When L10 GaMn (P4/mmm) is calculated with r2SCAN, the Bader partial charge averaged over Mn sites is 0.33 e and the Bader partial charge averaged over Ga sites is -0.33 e.
When C14H10ClN3Pd (C2/c) is calculated with r²SCAN+rVV10, the Bader partial charge averaged over Pd sites is 0.80 e, the Bader partial charge averaged over C sites is 0.20 e, the Bader partial charge averaged over N sites is -1.24 e, the Bader partial charge averaged over H sites is 0.08 e and the Bader partial charge averaged over Cl sites is -0.64 e.
We ran r2SCAN on Ga3IrSc3 (C2/m) and found that its Bader partial charge averaged over Sc sites is 1.57 e, its Bader partial charge averaged over Ir sites is -1.93 e and its Bader partial charge averaged over Ga sites is -0.92 e.
When LaSrO2Br (Cmcm) is calculated with r2SCAN, the Bader partial charge averaged over Sr sites is 1.59 e, the Bader partial charge averaged over La sites is 2.02 e, the Bader partial charge averaged over O sites is -1.38 e and the Bader partial charge averaged over Br sites is -0.84 e.
We ran r2SCAN on InCuPt2 (P4/mmm) and found that its Bader partial charge averaged over Pt sites is -0.65 e, its Bader partial charge averaged over Cu sites is 0.30 e and its Bader partial charge averaged over In sites is 0.99 e.
When ScZr3C4 (P2/c) is calculated with r2SCAN, the Bader partial charge averaged over Sc sites is 1.74 e, the Bader partial charge averaged over Zr sites is 2.00 e and the Bader partial charge averaged over C sites is -1.93 e.
When Hf3SiO8 (P-43m) is calculated with r2SCAN, the Bader partial charge averaged over Hf sites is 2.75 e, the Bader partial charge averaged over Si sites is 3.31 e and the Bader partial charge averaged over O sites is -1.45 e.
When AlSc2CaO (P4/mmm) is calculated with r2SCAN, the Bader partial charge averaged over Ca sites is 1.24 e, the Bader partial charge averaged over Sc sites is 1.32 e, the Bader partial charge averaged over Al sites is -2.31 e and the Bader partial charge averaged over O sites is -1.57 e.